First-principles data

AsGa3N4 (P3m1, trigonal) by PBEsol → lowest optical phonon at the zone centre (negative if imaginary) -31.62 cm⁻¹
HgB2ZrO6 (R-3) by MACE-MPA-0 (machine-learned potential) → lowest optical phonon at the zone centre (negative if imaginary) 86.99 cm⁻¹
B2 AuZn (Pm-3m), -3.6% biaxial strain in the (001) plane by PBEsol → lowest optical phonon at the zone centre (negative if imaginary) 135.5 cm⁻¹
HfTi2VSi8 (Pm, monoclinic) by PET-OMAD-S (machine-learned potential) → lowest optical phonon at the zone centre (negative if imaginary) 132.1 cm⁻¹
PbBr2 (R-3m, rhombohedral) by rVV10 → lowest optical phonon at the zone centre (negative if imaginary) 67.58 cm⁻¹
γ-CuBr (F-43m), +3% biaxial strain in the (001) plane, other dimensions held by PET-OMAD-S (machine-learned potential) → lowest optical phonon at the zone centre (negative if imaginary) 112.2 cm⁻¹
ordered Cd0.5Hg0.5S0.5Te0.5 (R3m, rhombohedral) by Stillinger-Weber (force field) → lowest optical phonon at the zone centre (negative if imaginary) 55.76 cm⁻¹
Fe3Ni2 (Fmmm, orthorhombic) by PET-OMat-S (machine-learned potential) → lowest optical phonon at the zone centre (negative if imaginary) 91.82 cm⁻¹
ScAl3N4 (Pm-3m), +3% uniaxial strain along [110], other dimensions held by PET-MAD-S 1.6 (machine-learned potential) → lowest optical phonon at the zone centre (negative if imaginary) 236.3 cm⁻¹
ordered HgSe0.5Te0.5 (P3m1, trigonal) by PBE → lowest optical phonon at the zone centre (negative if imaginary) 16.73 cm⁻¹
Lu2TaPO8 (Cm, monoclinic) by SevenNet-l3i5 (machine-learned potential) → lowest optical phonon at the zone centre (negative if imaginary) -414.3 cm⁻¹
PbSn2Se3 (P-3m1) by PBE → lowest optical phonon at the zone centre (negative if imaginary) 11.47 cm⁻¹
spinel Y2CdS4 (Fd-3m), at 1 GPa by r²SCAN+D3(BJ)-ATM → lowest optical phonon at the zone centre (negative if imaginary) 56.90 cm⁻¹, mean electronic relative permittivity 5.576, long-wavelength refractive index (mean over directions) 2.361, birefringence (extraordinary less ordinary index) 0.000
TiO2-II (Pbcn) by Buckingham (force field) → lowest optical phonon at the zone centre (negative if imaginary) 222.8 cm⁻¹
TlSbO2 (P4mm, tetragonal), -2.25% isotropic strain within the (001) plane by PBE+D3(BJ) → lowest optical phonon at the zone centre (negative if imaginary) 79.48 cm⁻¹, mean electronic relative permittivity 7.207, long-wavelength refractive index (mean over directions) 2.685
ordered Ga0.5Al0.5As0.5Sb0.5 (P3m1, trigonal), +5.4% shear, axes [1-100] and [0001] by PET-OMAD-S (machine-learned potential) → lowest optical phonon at the zone centre (negative if imaginary) 48.74 cm⁻¹
Ge4HfSnO8 (P2/m, monoclinic) by MACE-MPA-0 (machine-learned potential) (remark: doubtful: it relaxed to a cell whose proportions differ from the given one's by over 8%) → lowest optical phonon at the zone centre (negative if imaginary) 60.96 cm⁻¹
ordered Sn0.5Si0.5O2 (P-6m2, hexagonal) by MACE-MPA-0 (machine-learned potential) → lowest optical phonon at the zone centre (negative if imaginary) -133.2 cm⁻¹
wurtzite AlSb (P6_3mc, hexagonal), -2.4% isotropic strain within the (11-20) plane by PBE → lowest optical phonon at the zone centre (negative if imaginary) 40.73 cm⁻¹
AuIn (P4/mmm, tetragonal), +3% uniaxial deformation along [001] by PBEsol → lowest optical phonon at the zone centre (negative if imaginary) 62.91 cm⁻¹
ReTe2 (P63/mmc) by rev-vdW-DF2 → lowest optical phonon at the zone centre (negative if imaginary) 22.95 cm⁻¹
A-La2O3, +3% isotropic strain within the (0001) plane by PBE+D3(BJ) → lowest optical phonon at the zone centre (negative if imaginary) 104.5 cm⁻¹
Mg2CdZnO4 (P4mm), +1.6% uniaxial strain along [110] by PBEsol → lowest optical phonon at the zone centre (negative if imaginary) 83.45 cm⁻¹
ordered Ge0.25Si0.75 (C2, monoclinic), -4.5% isotropic strain within the (001) plane by Tersoff (force field) → lowest optical phonon at the zone centre (negative if imaginary) 145.8 cm⁻¹
monoclinic InSe (C2/m), +0.75% uniaxial strain along [010] by PET-OMAD-S+D3(BJ) (machine-learned potential) → lowest optical phonon at the zone centre (negative if imaginary) 42.43 cm⁻¹
ordered Ga0.2Sc0.8N (R-3m, rhombohedral) by PET-OMAD-S (machine-learned potential) → lowest optical phonon at the zone centre (negative if imaginary) 97.34 cm⁻¹
NaLaZr2O6 (P4/mmm) by PBE → lowest optical phonon at the zone centre (negative if imaginary) -94.00 cm⁻¹
HfZr3Si4 (Pmm2) by PET-MAD-S 1.6 (machine-learned potential) → lowest optical phonon at the zone centre (negative if imaginary) -68.93 cm⁻¹
MoAl2 (P4/mmm), +1.5% biaxial strain in the (001) plane, other dimensions held by PET-OMat-S (machine-learned potential) → lowest optical phonon at the zone centre (negative if imaginary) 163.4 cm⁻¹
Al4Ga3N5As2 (R3m, rhombohedral) by PET-OMat-S (machine-learned potential) → lowest optical phonon at the zone centre (negative if imaginary) 28.99 cm⁻¹
SbGa3PAs3 (Pm, monoclinic) by GFN1-xTB (tight binding) → lowest optical phonon at the zone centre (negative if imaginary) 32.65 cm⁻¹
SrPbSn2O6 (I4mm, tetragonal) by MACE-MPA-0 (machine-learned potential) → lowest optical phonon at the zone centre (negative if imaginary) -142.0 cm⁻¹